electron-impact cracking of PtCl4 gas to PtCl3⁺ + Cl + 2e⁻
functional: B2GP-PLYP-D3(BJ)//ωB97X-D3(BJ)
remark: not checked against measurements
thermochemical threshold energy at 0 K: 11.62 eV

the reaction Zn(C2H5)(hfac)* → Zn(hfac)* + C2H5* on Rh(111), hfac: hexafluoroacetylacetonate
functional: rev-vdW-DF2
Zn-C distance in the transition state (breaking bond): 2.62 Å
magnitude of the transition state's imaginary frequency (rigid slab): 83 cm-1
net Bader charge on the adsorbate in the transition state: -0.39 e
zero-point correction to the forward barrier: -0.03 eV

Pt(111) without adsorbates, one impact of a neutral 6.8 eV Xe atom, θ_i = 30° from the normal, impact parameters b_1 = 1.53 Å and b_2 = 1.72 Å (both top-layer Pt), T_s = 0 K, at F_max on the projectile
functional: r2SCAN molecular dynamics
remark: one trajectory, not a mean
force on the projectile: 10.4 eV/Å
distance from the projectile to the nearest Pt atom: 2.20 Å
depth of the projectile (below the host's highest atom, negative above it): -1.87 Å
kinetic energy of the projectile: 3.42 eV

HF on clean MgO(100), coverage 0.71 per nm², reacted: split into F (on Mg) and H (on O), 1 F-H bond opened
functional: r2SCAN+rVV10
remark: not checked against measurements
reactive adsorption energy from the gas (negative if exothermic): -1.14 eV

p(2×2) asymmetric-dimer reconstruction of clean Si(100), F atom (bonded to C; one of 6 alike) of intact adsorbed hexafluorobutadiene, at a coverage of 0.85/nm²
functional: HSE06 ΔSCF on r2SCAN+rVV10 geometries
remark: not checked against measurements
core-level F 1s binding-energy shift (relative to F bonded to C in gaseous C4F6, 1.31 Å from its heavy neighbour): -3.79 eV

α-cristobalite SiO2(101) with a single-silanol density of 4.9 nm⁻², band of the torsion of OH bonded to Si (the lower in wavenumber of 2 such; one mode per cell) at the reacting site after the step O-H* + SiPh(OMe)3 → O-SiPh(OMe)2* + MeOH, supercell cross-section 1.6 nm²
functional: r2SCAN+rVV10
remark: such values missed their lab check in r2SCAN+rVV10; the product may have lower forms; less sure, as it couples to atoms that were held
harmonic wavenumber: 636 cm-1
harmonic wavenumber with D in place of H: 480 cm-1

intrinsic (111) stacking fault in a random A1-type Al0.917Ag0.083 solid solution, segregation-free
functional: PBEsol on r2SCAN geometries
remark: the same calculation in r2SCAN missed its lab check
fault energy: 155 mJ/m²

amorphous In-Ga-Zn-O (In:Ga:Zn = 2:3:1)
functional: HSE06
remark: a learned potential made the glass; not checked against measurements
mean electron effective mass: 0.268 m_e

neutral Ag atom interacting with a neutral In atom in vacuum, spin-polarized (unrestricted), lowest state found
functional: scalar-relativistic MP2
remark: unlike r2SCAN's
net number of unpaired spins (1.5 Å apart): 0.00

N atom adsorbed on the clean Co(0001) surface, surface coverage 1.19 /nm²
functional: r2SCAN+rVV10
net Bader charge on the adsorbate: -1.02 e
work function change on adsorption: 0.06 eV
magnitude of the adsorbate's Hirshfeld spin moment: 0.15 μB

amorphous InGaZnO4 (cooled at 3 K/ps), O atom (bonded to 2 In, 1 Ga and 1 Zn; 3.21 Å from the defect) at an O vacancy (charge 0; the missing O was bonded to 2 In, 1 Ga and 1 Zn; nearest metals Zn at 1.5 Å, In at 1.9 Å, Ga at 2.1 Å, In at 3.0 Å and Ga at 3.6 Å)
functional: LAK on r2SCAN geometries
remark: such values missed their lab check; a learned potential made the glass; includes a lasting rearrangement of the glass
quadrupole coupling C_Q of ¹⁷O: 3.62 MHz

HfO2 [Pca21], Zr on Hf's site
functional: r²SCAN
remark: this charge state isn't settled
distance from the Zr atom to its nearest neighbour, O (charge +1): 2.03 Å
displacement of the Zr atom from the lattice site (charge +1): 0.10 Å

ZrHfO4 [Pc, monoclinic], Cu atom occupying a Hf lattice site (Cu_Hf), polar orthorhombic phase, Hf and Zr in alternate (001) planes, charge +2, spin 3/2, about C1 symmetry, nucleus: Cu with 4 O at 1.80 to 1.87 Å, part of the defect, 2.78 Å from the atom with the most spin
functional: PBEsol on HSE06 geometries
remark: transition-metal guests' couplings missed their lab check; a lower, rearranged state exists
isotropic ⁶³Cu hyperfine coupling a: -0.84 MHz
axial ⁶³Cu hyperfine coupling b (A∥ = a + 2b): 2.84 MHz

beta-Si3N4 [P63/m, hexagonal], Au atom occupying a Si lattice site (Au_Si), total spin moment of 1 μB in the -2 charge state and 0 μB in the -3 charge state
functional: HISS
remark: such barriers missed their lab check, and real ones can be far lower
Marcus capture barrier (electron capture at charge -2): 0.68 eV
Marcus capture barrier (hole capture at charge -3): 2.47 eV

rutile-phase TiO2, (100) film clamped to the lattice of SnO2, space group Pnn2, the ideal rutile cell's axes
functional: r2SCAN+rVV10
remark: not checked against measurements; the cell is polar, so this may be a frozen ferroelectric's response; undoped rutile TiO2 comes out much too soft
ionic polarization from formal charges: 53.7 μC/cm²

AlCl3 on the unhydrogenated diamond(100) (2×1) surface with symmetric C–C dimers, adsorbed without dissociation, 0.99/nm²
functional: RPBE-D3//r2SCAN+rVV10
remark: the same calculation in r2SCAN+rVV10 missed its lab check; partly dissociated, with a bond stretched by over 18%; counts from the monomer, though the vapour can be largely dimers
adsorption energy (negative if bound): -1.99 eV